DFT-PBEsol predicts that the point defect Ga$_{\mathrm{Ag}}$ in wurtz-stannite Ag$_{2}$CdGeS$_{4}$ (1 out of 8) has a substitution energy E$_{sub}$ of 0.4 eV.
DFT-PBEsol predicts that FeTaNbO6 (Cm) has a largest local magnetic moment (spin contribution) of 3.545 μ_B and an alloy formation enthalpy from the C2/m parent compounds FeNb$_{2}$O$_{6}$ and FeTa$_{2}$O$_{6}$ of -0.702 meV/atom.
DFT-HSE06 predicts that the (111) facet of Y$_{6}$In$_{2}$N (Fm$\bar{3}$m) (22.1 Å thick) has a calculated bandgap energy of 0.0 eV.
DFT-r2SCAN gives SrCo2GeN (Cmcm) an a of 3.914 Å, a b-axis length of 10.76 Å and a c-axis lattice parameter of 6.794 Å.